DFT-HSE06 run on sodium chromium selenide NaCr5Se8 (space group C2/m), neutral selenium self-interstitial (Se_i), 28-atom cell, from the pure elements (remark: doubtful: it includes the strain energy of another functional's geometry) finished: formation energy = 1.4 eV
DFT (LDA) run on Zr2Pt2Ga (space group C2/c), (100) surface, 17.7 Å film finished: work function = 3.7 eV
DFT-PBEsol run on sodium indium selenide NaInSe2 (space group R-3m), (11-20) facet, 7.9 Å film finished: surface energy = 0.3 J/m²
DFT-PBEsol run on thallium mercury tin telluride Tl2HgSnTe4 (space group I-42m) finished: bulk modulus = 26 GPa
r2SCAN+D3(BJ)-ATM+SOC run on S3TeW2 (space group P2/m), nanosheet, 3 layers finished: cleavage energy = 0.3 J/m²
r2SCAN+SOC run on Ta4WMo5 intermetallic (space group P4/mmm), (1 1 0) facet, 6.8 Å film finished: work function = 4.7 eV
DFT-r2SCAN run on B2 AlCo (space group Pm-3m), hafnium incorporated on the aluminum sublattice (HfAl), 6.25% Hf finished: lattice constant a = 2.847 Å, mean distance from the doped site to its 8 nearest neighbours = 2.514 Å, change in volume per atom = 2.514 %
SOGGA run on lanthanum palladium zinc silicide LaPdZn2Si (space group Imm2) finished: density of states within about 0.4 eV of the Fermi level = 0.529 states/eV per atom
PET-OMat-S (machine-learned potential) run on TlCuBiCl6 (space group C2) (remark: without LO-TO splitting) finished: highest zone-center phonon frequency = 254 cm⁻¹
DFT-r2SCAN run on Cd2PbSeTe2 (space group Cm) finished: formation energy = -0.5 eV per atom
DFT-r2SCAN run on lead sulfide PbS2 (space group Pa-3), aluminum incorporated on the lead sublattice (AlPb), 1 in 16 finished: lattice constant a = 6.844 Å, mean distance from the doped site to its 6 nearest neighbours = 2.457 Å, change in volume per atom = -3.593 %
DFT-PBEsol run on titanium tantalum niobium carbide TiTa2NbC4 (space group P4/mmm), neutral antisite niobium on the titanium sublattice (NbTi), 32-atom cell, from the pure elements finished: formation energy = 0.8 eV
DFT-PBEsol run on FeCo3Pd2 (space group P3m1), (11-20) surface, 3.9 Å film finished: mean distance to the nearest neighbour = 2.390 Å, distance between the film's outermost nuclei = 2.793 Å, shortest distance between two atoms = 2.221 Å
r2SCAN+D3(BJ) run on VPd3Au12 intermetallic (space group P4/mmm), neutral vanadium self-interstitial, 32-atom cell finished: spin polarisation near the Fermi level = 8.33 %, net spin moment of the cell = 3.071 μB, largest spin moment on one atom = 2.693 μB
DFT-r2SCAN run on FrLiPo (space group P4/nmm), neutral hydrogen in an interstitial position (H_i), 24-atom cell, from the pure elements finished: formation energy = 2.0 eV
DFT-r2SCAN run on orthorhombic GaLaO3 (space group Pnma), barium incorporated on the lanthanum sublattice (BaLa), 1 in 8 finished: lattice constant a = 5.492 Å, lattice constant b = 7.784 Å, lattice constant c = 5.562 Å, mean distance from the doped site to its 8 nearest neighbours = 2.757 Å, change in volume per atom = 0.533 %